IGZO (InGaZnO4) (#10), W(In)–Zn(Ga) center, cation-ordered structure, In site coordinated by 6 O, average distance 2.19 Å, total magnetic moment 0 μB for q = +2 and 1 μB for q = +1 by HISS → mass-weighted lattice relaxation ΔQ between the +2 and +1 charge states 6.79 amu^½ Å, ΔR_max between charge states +2 and +1 0.47 Å
Si(100)-(2×1), with one H on each dimer atom, band of the C-H stretch of CH2 bonded to C and N (the 4th highest in wavenumber of 4 such; one mode per cell) at the reacting site after the step Si-H* + Hf(NEt2)4 → Si-Hf(NEt2)3* + HNEt2, 1.2 nm² cell by r2SCAN+rVV10 (remark: not checked against measurements; the product may have lower forms) → infrared intensity per cell for polarization perpendicular to the surface 4.2 km/mol
O-deficient monoclinic Hf0.5Zr0.5O2 (P21/c) with 3.12% of O sites vacant and uncompensated, +2% biaxial strain relative to the polar phase's (111) plane, lowest-energy orientation for this phase, one Hf16Zr16O62 SQS cell by DFT (r2SCAN) (remark: not checked against measurements) → total energy relative to the ferroelectric orthorhombic (Pca2_1) film -14.3 meV per formula unit
monoclinic (P21/c) HfO2 with La on 6.25% of cation sites and H on 3.12% of anion sites, fully relaxed, single Hf30La2O62H2 SQS by r2SCAN+rVV10 → monoclinic cell angle 98.6 °, V/N_cation 34.79 Å3
hydroxylated m-HfO2(001) slab with 7.6 bridge-bonded OH per nm² of surface, surface Hf atom (bonded to 6 O, and to Cl of the adsorbate; 1.1 Å below the adsorbate-free surface's top heavy atom) beside the adsorbed product of the step O-H* + AlMe2Cl → O-AlMeCl* + CH4, surface coverage 0.95 nm⁻² by HSE06 ΔSCF on r2SCAN+rVV10 geometries (remark: its lab check passed, but had no case like this; its calibration, in a metal, may not carry over; the product may have lower forms; less sure for a transition metal in a compound) → Hf 4f7/2 core ionization energy (relative to the vacuum level of the surface with no adsorbate, calibrated using one experimental peak) 21.42 eV
aluminum nitride (AlN), Mg(Al)–Ti(Al) center, charge -1, spin 1/2, about Cs symmetry, nucleus: N with 3 Al at 1.87 Å and 1 Ti at 2.09 Å, 2.09 Å from the atom with the most spin by DD-PBE0 on HSE06 geometries → ¹⁴N isotropic hyperfine coupling constant -3.02 MHz, nitrogen-14 anisotropic hyperfine parameter (A∥ − a)/2 1.20 MHz, e²Qq/h (¹⁴N) 0.29 MHz, spin-up minus spin-down electron count in the atom's Voronoi cell 0.029 electrons
Cl-doped wurtzite CdSe (P6₃mc) with Cl on 2.78% of the Se sites (4.9×10²⁰ cm⁻³), periodically arranged neutral dopants, cell fixed to the undoped r2SCAN+rVV10 one by DFT (r2SCAN) (remark: not checked against measurements) → change in Fermi level penetration into the conduction band caused by the spin–orbit interaction (undoped host, rigid-band model, matched electron concentration) 0.002 eV
reaction HF* → F* + H* on Si-terminated IrSi(011) (axes b < a < c) precovered with 10.2 F per nm², simulation cell of 1.57 nm² in the surface plane by RPBE//rev-vdW-DF2 (remark: the layer has a lower arrangement that the search missed; the surface itself rearranges; counts from the reactant's rearranged layer; the search may have missed a lower arrangement of the layer; may include a further rebuilding of the surface) → saddle-point energy with respect to the gaseous reactant 1.06 eV, transition-state destabilisation relative to the clean surface, both energies referenced to the gas (positive = less stable) 0.90 eV